According to CHGNet 0.3.0 (machine-learned potential), Ti₄CrN₄ in I4/m (+3.6% (001) biaxial strain) has an energy relative to the unstrained cell of 20.34 meV/atom and a mean in-plane stress, positive in tension of 7.929 GPa.
At the PBEsol level, ordered In₀.₂₅Sc₀.₇₅N in R3m shows a hole mass (harmonic mean over directions) of 0.620 m_e.